compound & space group & system & functional & remark & result \\
\hline
InPd$_{2}$Y$_{2}$ & - & (100)-cut slab, about 8 Å thick, with platinum in place of the outermost palladium & DFT (r2SCAN) & - & electronic DOS in a window of about ±0.2 eV centered on the Fermi energy 0.629 states/eV per atom \\
LaC$_{8}$(10$\bar{1}$0) slab & #191 & 8.6 Å thick & DFT (PBEsol) & - & electronic DOS in a window of about ±0.2 eV centered on the Fermi energy 0.246 states/eV per atom \\
NiMoB$_{2}$(001) slab & #62 & 8.9 Å thick & hybrid DFT (HSE06) & - & electronic DOS in a window of about ±0.2 eV centered on the Fermi energy 0.207 states/eV per atom \\
ZnZr$_{4}$Mg(110) slab & #123 & 6.6 Å thick & DFT (r2SCAN) & - & electronic DOS in a window of about ±0.2 eV centered on the Fermi energy 1.221 states/eV per atom \\
Ta$_{2}$Hf$_{2}$C$_{3}$(11$\bar{2}$0) slab & #160 & 4.8 Å thick & DFT (PBEsol) & - & electronic DOS in a window of about ±0.2 eV centered on the Fermi energy 0.732 states/eV per atom \\
YScAs & P4/nmm & (001) surface, 15.5 Å film & DFT (PBEsol) & - & electronic DOS in a window of about ±0.2 eV centered on the Fermi energy 0.897 states/eV per atom \\
PtNi2B & Cmcm & - & DFT (PBEsol) & - & electronic DOS in a window of about ±0.2 eV centered on the Fermi energy 0.569 states/eV per atom; G$_{VRH}$ 67.43 GPa; Young's modulus (Voigt–Reuss–Hill average) 185.9 GPa; ν$_{H}$ 0.378; polycrystalline longitudinal sound velocity 5.149 km s⁻¹; transverse acoustic velocity v$_{T}$ in polycrystalline form 2.279 km s⁻¹ \\
Ni$_{2}$Ta$_{2}$GeSi(110) slab & #26 & 9.8 Å thick & DFT (PBEsol) & - & electronic DOS in a window of about ±0.2 eV centered on the Fermi energy 0.833 states/eV per atom \\
SnZr$_{2}$(001) slab & #62 & 13.7 Å thick & DFT (LDA) & - & electronic DOS in a window of about ±0.2 eV centered on the Fermi energy 1.019 states/eV per atom \\
Nb$_{2}$Si(101) slab & #140 & 3.9 Å thick & HSE12s & - & electronic DOS in a window of about ±0.2 eV centered on the Fermi energy 0.678 states/eV per atom \\
Heusler AlNi$_{2}$Hf(110) slab & - & 10.6 Å thick & WC & - & electronic DOS in a window of about ±0.2 eV centered on the Fermi energy 0.615 states/eV per atom \\
Ca$_{4}$Sr$_{2}$Ba(11$\bar{2}$0) slab & #156 & 4.0 Å thick & DFT (PBEsol) & doubtful & electronic DOS in a window of about ±0.2 eV centered on the Fermi energy 1.614 states/eV per atom \\
RhFe$_{2}$Ti & - & (110)-cut slab, about 8 Å thick, with osmium in place of the outermost iron & MS-B86bl & - & electronic DOS in a window of about ±0.2 eV centered on the Fermi energy 0.827 states/eV per atom; spin polarization P close to the Fermi level 3.96 %; maximum spin magnetic moment on a single atom 2.892 μ_B \\
Heusler GaCo$_{2}$Ta(110) slab & - & 4.2 Å thick & DFT (PBEsol) & - & electronic DOS in a window of about ±0.2 eV centered on the Fermi energy 1.039 states/eV per atom; maximum spin magnetic moment on a single atom 0.000 μ_B \\
BaMg & - & (101) film, about 12 Å thick & LDA (VWN) & - & electronic DOS in a window of about ±0.2 eV centered on the Fermi energy 1.064 states/eV per atom \\
Ni3Cu2Al & P-3m1 & (0001) surface, 6.2 Å film & hybrid DFT (HSE06) & doubtful & electronic DOS in a window of about ±0.2 eV centered on the Fermi energy 0.349 states/eV per atom \\
GaBi2 & I4/mmm & - & DFT (PBEsol) & - & electronic DOS in a window of about ±0.2 eV centered on the Fermi energy 0.518 states/eV per atom; mean magnitude of the group velocity on the Fermi surface 10.65 10⁵ m/s \\
ZnIr$_{4}$Fe(101) slab & #123 & 10.5 Å thick & hybrid DFT (HSE06) & not the ground state & electronic DOS in a window of about ±0.2 eV centered on the Fermi energy 0.590 states/eV per atom; spin polarization P close to the Fermi level -5.91 %; maximum spin magnetic moment on a single atom 3.530 μ_B \\
ditantalum silicide & #140 & - & DFT (PBEsol) & - & electronic DOS in a window of about ±0.2 eV centered on the Fermi energy 0.558 states/eV per atom \\
Zn$_{6}$NiIrBa$_{2}$(10$\bar{1}$0) slab & #166 & 7.6 Å thick & DFT (r2SCAN) & - & electronic DOS in a window of about ±0.2 eV centered on the Fermi energy 0.429 states/eV per atom \\
CaYPt2 & Fm-3m & (110) surface, 4.9 Å film & DFT (PBEsol) & doubtful & electronic DOS in a window of about ±0.2 eV centered on the Fermi energy 0.689 states/eV per atom \\
CrGa2S4 & P-3m1 & - & rVV10 & - & electronic DOS in a window of about ±0.2 eV centered on the Fermi energy 0.564 states/eV per atom; spin polarization P close to the Fermi level 50.04 %; maximum spin magnetic moment on a single atom 3.194 μ_B; magnetocrystalline anisotropy energy (positive for an easy axis) 0.014 meV atom⁻¹; uniaxial magnetocrystalline anisotropy constant K$_{u}$ (positive for easy axis) 0.107 MJ/m³; atomic orbital magnetic moment (most magnetic element) -0.020 μ_B \\
Al$_{2}$PdPtBa(110) slab & #67 & 4.5 Å thick & r²SCAN+SOC & doubtful & electronic DOS in a window of about ±0.2 eV centered on the Fermi energy 0.488 states/eV per atom \\
TaZrHfS$_{6}$ & #149 & ultrathin sheet, 1 monolayer & TM & - & electronic DOS in a window of about ±0.2 eV centered on the Fermi energy 0.428 states/eV per atom \\
FeZrSb(11$\bar{2}$0) slab & #186 & 10.8 Å thick & DFT (r2SCAN) & - & electronic DOS in a window of about ±0.2 eV centered on the Fermi energy 0.525 states/eV per atom; spin polarization P close to the Fermi level -2.81 %; maximum spin magnetic moment on a single atom 2.830 μ_B \\
Al$_{5}$RhRu$_{4}$ & - & (110)-cut slab, ~9 Å slab cut parallel to {310} of the cubic parent structure, with In occupying the outermost Al sites & HSE12s+SOC & - & electronic DOS in a window of about ±0.2 eV centered on the Fermi energy 0.435 states/eV per atom \\
Sn$_{2}$ZnNi$_{4}$Y & #166 & - & hybrid DFT (HSE06) & - & electronic DOS in a window of about ±0.2 eV centered on the Fermi energy 0.425 states/eV per atom \\
Zn$_{2}$Pt$_{3}$ & - & (0001)-cut slab, ~11 Å slab cut parallel to {111} of the cubic parent structure, with Rh occupying the outermost Pt sites & SCAN+rVV10 & - & electronic DOS in a window of about ±0.2 eV centered on the Fermi energy 0.849 states/eV per atom \\
Sc$_{5}$S$_{6}$(010) slab & #12 & 10.9 Å thick & DFT (PBEsol) & - & electronic DOS in a window of about ±0.2 eV centered on the Fermi energy 0.563 states/eV per atom \\
RhRu$_{5}$Ta$_{6}$(110) slab & #12 & 8.1 Å thick & MS1 & - & electronic DOS in a window of about ±0.2 eV centered on the Fermi energy 0.815 states/eV per atom \\
Al$_{4}$CoY$_{2}$Ge$_{2}$ & - & (001)-cut slab, ≈10-Å-thick layer with the outermost Y substituted by Sc, indices in the ordered crystal's lattice basis & LDA+SOC & - & electronic DOS in a window of about ±0.2 eV centered on the Fermi energy 0.601 states/eV per atom \\
IrZrBa(100) slab & #129 & 7.0 Å thick & r²SCAN+SOC & - & electronic DOS in a window of about ±0.2 eV centered on the Fermi energy 1.380 states/eV per atom \\